Calculated properties

formula; symmetry; case; theory; remark; result
BaSrCoNiO5; Pmmm; (100) in-plane biaxial strain of -4.5%; SevenNet-l3i5 (machine-learned potential); -; "energy relative to the unstrained cell 31.16 meV/atom; mean in-plane stress, positive in tension -8.373 GPa"
LaNi2Zn; P63/mmc; -1.2% biaxial strain in the (0001) plane; MACE-MPA-0 (machine-learned potential); -; "energy relative to the unstrained cell 2.386 meV/atom; mean in-plane stress, positive in tension -1.961 GPa"
Sn4Se5S3; Cm; -1% biaxial strain in the (010) plane; DFT-r2SCAN; -; "energy relative to the unstrained cell 1.635 meV/atom; mean in-plane stress, positive in tension -0.936 GPa"
In5Ga2P4As3; R3m; +3% (11-20) biaxial strain, out-of-plane dimension fixed; GFN1-xTB (tight binding); -; "energy relative to the unstrained cell 19.75 meV/atom; mean in-plane stress, positive in tension 3.869 GPa"
Cd2MgSe3; P3m1; +4.5% uniaxial strain parallel to [1-100]; PET-OMAD-S (machine-learned potential); -; "energy relative to the unstrained cell 7.182 meV/atom; uniaxial stress, positive in tension 1.997 GPa"
PbVO3; P4mm; (110) in-plane biaxial strain of +1.6%; PET-OMat-S (machine-learned potential); -; "energy relative to the unstrained cell 3.074 meV/atom; mean in-plane stress, positive in tension 2.020 GPa"
ordered Sc0.5In0.25Al0.25N; P2/m; applied [100]–[010] shear of +3.6%; SevenNet-l3i5 (machine-learned potential); -; "energy relative to the unstrained cell 4.261 meV/atom; shear stress 3.378 GPa"
NaCl-type cesium iodide; -; (001) in-plane biaxial strain of -1.5%; MACE-MPA-0 (machine-learned potential); -; "energy relative to the unstrained cell 2.361 meV/atom; mean in-plane stress, positive in tension -0.450 GPa"
AuAg9In2; Cmmm; -0.8% uniaxial strain parallel to [100]; DFT-r2SCAN; doubtful; energy relative to the unstrained cell 0.496 meV/atom
rock salt tin monophosphide; -; +1.5% uniaxial strain parallel to [001]; PET-MAD-S 1.6 (machine-learned potential); -; "energy relative to the unstrained cell 1.791 meV/atom; uniaxial stress, positive in tension 1.847 GPa"
Pt4SiGe3; Pm; +1% biaxial strain in the (010) plane, other dimensions held; MACE-MPA-0 (machine-learned potential); -; "energy relative to the unstrained cell 3.452 meV/atom; mean in-plane stress, positive in tension 3.243 GPa"
WSSe; P-3m1; +1.5% uniaxial strain along [11-20]; GFN1-xTB (tight binding); -; "energy relative to the unstrained cell 2.252 meV/atom; uniaxial stress, positive in tension 2.623 GPa"
Ge2As2Te5; P-3m1; +1.6% (0001) biaxial strain, out-of-plane dimension fixed; rev-vdW-DF2; -; "energy relative to the unstrained cell 4.842 meV/atom; mean in-plane stress, positive in tension 1.728 GPa"
Co3Ni2Si10; I4/mmm; (110) in-plane biaxial strain of -1.6%; MACE-MPA-0 (machine-learned potential); -; "energy relative to the unstrained cell 4.019 meV/atom; mean in-plane stress, positive in tension -3.103 GPa"
Ruddlesden-Popper strontium orthostannate; I4/mmm; (100) in-plane biaxial strain of +1.2%; SevenNet-0 (machine-learned potential); -; "energy relative to the unstrained cell 3.427 meV/atom; mean in-plane stress, positive in tension 2.916 GPa"
wurtzite GaP; P63mc; +1% uniaxial strain along [11-20]; MS2; -; "energy relative to the unstrained cell 0.890 meV/atom; uniaxial stress, positive in tension 1.392 GPa"
cassiterite (stannic oxide); -; (001) in-plane biaxial strain of +1%; rigid-ion Morse (force field); -; "energy relative to the unstrained cell 2.982 meV/atom; mean in-plane stress, positive in tension 3.939 GPa"
ordered W0.5Mo0.5O3; Cmm2; -1.5% uniaxial strain parallel to [001]; DFT-r2SCAN; -; "energy relative to the unstrained cell 0.973 meV/atom; uniaxial stress, positive in tension -1.241 GPa"
NaCl-type tin antimonide; -; (001) in-plane biaxial strain of +0.8%; SevenNet-l3i5 (machine-learned potential); -; "energy relative to the unstrained cell 1.342 meV/atom; mean in-plane stress, positive in tension 0.890 GPa"
2H-copper gallium oxide; P63/mmc; (0001) in-plane biaxial strain of +1.6%; DFT (LDA); -; "energy relative to the unstrained cell 4.496 meV/atom; mean in-plane stress, positive in tension 4.673 GPa"
boron nitride (BN); Fmm2; (010) in-plane biaxial strain of +1.5%; r2SCAN+rVV10; -; "energy relative to the unstrained cell 13.30 meV/atom; mean in-plane stress, positive in tension 15.72 GPa"
Hf2PtNiGe2; P-4m2; (001) in-plane biaxial strain of +2%; PET-MAD-S 1.6 (machine-learned potential); -; "energy relative to the unstrained cell 8.832 meV/atom; mean in-plane stress, positive in tension 3.915 GPa"
HfTaC2; R-3m; [1-100] axis strained by +2.4%, remaining dimensions unchanged; DFT-PBE; doubtful; energy relative to the unstrained cell 11.06 meV/atom
Li4NbO4; I4/m; (001) in-plane biaxial strain of +3%; PET-OMat-S (machine-learned potential); -; "energy relative to the unstrained cell 7.256 meV/atom; mean in-plane stress, positive in tension 3.857 GPa"
Fe2Pt3Ni3; P4mm; (001) in-plane biaxial strain of -2%; PET-OMat-S (machine-learned potential); -; "energy relative to the unstrained cell 7.258 meV/atom; mean in-plane stress, positive in tension -4.456 GPa"
sodium hydrogen difluoride (NaHF2); R-3m; -2.4% uniaxial strain parallel to [0001]; DFT-PBEsol; -; "energy relative to the unstrained cell 1.509 meV/atom; uniaxial stress, positive in tension -1.590 GPa"
bismuth nickelate (BiNiO3); R3c; (0001) in-plane biaxial strain of -0.5%; DFT-PBEsol; -; "energy relative to the unstrained cell 0.665 meV/atom; mean in-plane stress, positive in tension -1.559 GPa"
MnPTe3; -; sheet, biaxial strain ε∥ = +1.5%; SevenNet-0 (machine-learned potential); -; "energy relative to the unstrained cell 2.070 meV/atom; mean in-plane stress, positive in tension 0.561 N/m"
NbMnN; I41md; (001) in-plane biaxial strain of -1%; PET-OMat-S (machine-learned potential); -; "energy relative to the unstrained cell 2.926 meV/atom; mean in-plane stress, positive in tension -3.584 GPa"
ordered SnS1.25Se0.75; -; sheet, uniaxial strain of -1% in the sheet plane, transverse to the shortest primitive vector; PET-OMAD-S (machine-learned potential); -; "energy relative to the unstrained cell 0.757 meV/atom; uniaxial stress, positive in tension -0.615 N/m"
TiTaWMo; Cmm2; +1.6% biaxial strain in the (010) plane, other dimensions held; PET-OMAD-S (machine-learned potential); -; "energy relative to the unstrained cell 10.65 meV/atom; mean in-plane stress, positive in tension 6.464 GPa"
K4ZnCSe; R3m; -3% (0001) biaxial strain, out-of-plane dimension fixed; DFT-PBE; -; "energy relative to the unstrained cell 7.713 meV/atom; mean in-plane stress, positive in tension -1.389 GPa"